Computed values

orthorhombic Ba2PdSe (Cmcm, orthorhombic)
functional: r²SCAN+rVV10
optical reflectivity R at 450 nm: 26 %
optical reflectivity R at 550 nm: 30 %
optical reflectivity R at 633 nm: 25 %
optical reflectivity R at 650 nm: 25 %

tetragonal LaV2Ir2 (I4/mmm, tetragonal)
functional: r²SCAN
optical reflectivity R at 450 nm: 43 %
optical reflectivity R at 550 nm: 55 %
optical reflectivity R at 633 nm: 55 %
optical reflectivity R at 650 nm: 55 %

tetragonal Ba2AgIn (P4/mmm, tetragonal)
functional: r²SCAN
optical reflectivity R at 450 nm: 51 %
optical reflectivity R at 550 nm: 41 %
optical reflectivity R at 633 nm: 46 %
optical reflectivity R at 650 nm: 49 %

monoclinic Nb2RuTe4 (C2/m, monoclinic)
functional: r²SCAN
optical reflectivity R at 450 nm: 43 %
optical reflectivity R at 550 nm: 45 %
optical reflectivity R at 633 nm: 42 %
optical reflectivity R at 650 nm: 42 %

monoclinic Rb4Hg2O (C2/m, monoclinic)
functional: r²SCAN
optical reflectivity R at 450 nm: 18 %
optical reflectivity R at 550 nm: 21 %
optical reflectivity R at 633 nm: 26 %
optical reflectivity R at 650 nm: 27 %

rhombohedral Y4NiIr2 (R-3m, rhombohedral)
functional: r²SCAN
optical reflectivity R at 450 nm: 39 %
optical reflectivity R at 550 nm: 48 %
optical reflectivity R at 633 nm: 53 %
optical reflectivity R at 650 nm: 54 %

hexagonal Zr5Ge3 (P6_3/mcm, hexagonal)
functional: r²SCAN
optical reflectivity R at 450 nm: 51 %
optical reflectivity R at 550 nm: 49 %
optical reflectivity R at 633 nm: 53 %
optical reflectivity R at 650 nm: 54 %

CuAu6Ge (I4/mmm)
functional: r²SCAN
optical reflectivity R at 450 nm: 55 %
optical reflectivity R at 550 nm: 64 %
optical reflectivity R at 633 nm: 70 %
optical reflectivity R at 650 nm: 72 %

trigonal La2Pt6Si (P-3m1, trigonal)
functional: r²SCAN
optical reflectivity R at 450 nm: 51 %
optical reflectivity R at 550 nm: 53 %
optical reflectivity R at 633 nm: 53 %
optical reflectivity R at 650 nm: 53 %

tetragonal cerium dicarbide (I4/mmm, tetragonal)
functional: r²SCAN
optical reflectivity R at 450 nm: 51 %
optical reflectivity R at 550 nm: 46 %
optical reflectivity R at 633 nm: 60 %
optical reflectivity R at 650 nm: 61 %

tetragonal CaRu2Al2B (P4/mmm, tetragonal)
functional: r²SCAN
optical reflectivity R at 450 nm: 41 %
optical reflectivity R at 550 nm: 34 %
optical reflectivity R at 633 nm: 39 %
optical reflectivity R at 650 nm: 40 %

tetragonal Ca2AuGa3Al4 (P-4m2, tetragonal)
functional: r²SCAN
optical reflectivity R at 450 nm: 61 %
optical reflectivity R at 550 nm: 59 %
optical reflectivity R at 633 nm: 53 %
optical reflectivity R at 650 nm: 52 %

tetragonal Ti6CON (P4_2nm, tetragonal)
functional: r²SCAN
optical reflectivity R at 450 nm: 48 %
optical reflectivity R at 550 nm: 50 %
optical reflectivity R at 633 nm: 50 %
optical reflectivity R at 650 nm: 50 %

CaLa2Rh4As3 (P-4m2)
functional: r²SCAN
optical reflectivity R at 450 nm: 51 %
optical reflectivity R at 550 nm: 51 %
optical reflectivity R at 633 nm: 51 %
optical reflectivity R at 650 nm: 49 %

orthorhombic Pd3Bi2As (Cmc2_1, orthorhombic)
functional: r²SCAN
optical reflectivity R at 450 nm: 60 %
optical reflectivity R at 550 nm: 64 %
optical reflectivity R at 633 nm: 64 %
optical reflectivity R at 650 nm: 65 %

rhombohedral MgRh3Si7 (R-3c, rhombohedral)
functional: r²SCAN
optical reflectivity R at 450 nm: 51 %
optical reflectivity R at 550 nm: 47 %
optical reflectivity R at 633 nm: 48 %
optical reflectivity R at 650 nm: 48 %